Simulation summary

Task: estimate the vdW-DF2 result for Hg6BeS2Se5 (R3m).
Answer: volume 30.5 Å³ per atom